Compound & Case & Method & Remark & Cu 2p3/2 binding energy (referenced to the Fermi level, calibrated to one measured line) [eV] & Binding energy offset of the copper 2p3/2 photoemission peak from the substrate's own peak [eV] \\
\hline
clean (111) surface of copper & surface Cu atom (bonded to 9 Cu, and to Si of the adsorbate; level with the adsorbate-free surface's top heavy atom) beside intact adsorbed SiCl3, 1.14 nm⁻² coverage & RPBE ΔSCF on r2SCAN+rVV10 geometries & its lab check passed, but had no case like this & 933.23 & 0.42 \\